Calculated properties

- TiPtSi [Pnma], +2% biaxial strain parallel to (010), zero out-of-plane strain: PET-MAD-S 1.6 (machine-learned potential) total energy per atom referenced to zero strain 14.60 meV atom⁻¹, mean in-plane normal stress in the tension-positive convention 7.514 GPa
- CdHgAsI [R3m], -3% biaxial strain in the (0001) plane: DFT (PBE) total energy per atom referenced to zero strain 17.77 meV atom⁻¹, mean in-plane normal stress in the tension-positive convention -2.711 GPa
- GeSn₅ [P3m1], uniaxial [0001] strain of -3%: GFN1-xTB (tight binding) total energy per atom referenced to zero strain 4.344 meV atom⁻¹, tension-positive uniaxial stress -1.462 GPa
- rhombohedral antimony [R3̄m], +1% (0001) biaxial strain: r2SCAN meta-GGA total energy per atom referenced to zero strain 1.847 meV atom⁻¹, mean in-plane normal stress in the tension-positive convention 0.939 GPa
- ordered TiPtSi₀.₅Ge₀.₅ [P4̄m2], uniaxial [100] strain of -1.2%: r2SCAN meta-GGA total energy per atom referenced to zero strain 1.549 meV atom⁻¹, tension-positive uniaxial stress -2.373 GPa
- WCo₇ [Pmm2], +1.5% (100) biaxial strain: DFT (PBE) (remark: doubtful) total energy per atom referenced to zero strain 6.013 meV atom⁻¹
- Cu3S2Se [P-6m2], +2.4% uniaxial strain along [0001]: SevenNet-l3i5 (machine-learned potential) total energy per atom referenced to zero strain 4.036 meV atom⁻¹, tension-positive uniaxial stress 2.960 GPa
- AsTe [Fm3̄m], +1% biaxial strain parallel to (111), zero out-of-plane strain: DFT (PBE) total energy per atom referenced to zero strain 1.974 meV atom⁻¹, mean in-plane normal stress in the tension-positive convention 1.247 GPa
- RuCuAl [F4̄3m], -1.5% (111) biaxial strain: vdW-DF2 total energy per atom referenced to zero strain 1.307 meV atom⁻¹, mean in-plane normal stress in the tension-positive convention -1.095 GPa
- Mn₆FeNi₇ [P4/mmm], -1.5% (001) biaxial strain: SevenNet-0 (machine-learned potential) (remark: doubtful: it relaxed to a cell whose proportions differ from the given one's by over 8%) total energy per atom referenced to zero strain 1.086 meV atom⁻¹, mean in-plane normal stress in the tension-positive convention -0.960 GPa
- In6AlAs4Sb3 [R3m], -1% biaxial strain in the (0001) plane: PET-OMat-S (machine-learned potential) total energy per atom referenced to zero strain 1.872 meV atom⁻¹, mean in-plane normal stress in the tension-positive convention -0.962 GPa
- Fe₂CoPt [Pmm2], +1.6% biaxial strain parallel to (001), zero out-of-plane strain: EAM (force field) (remark: doubtful: it relaxed to a cell whose proportions differ from the given one's by over 8%) total energy per atom referenced to zero strain 8.662 meV atom⁻¹, mean in-plane normal stress in the tension-positive convention 7.087 GPa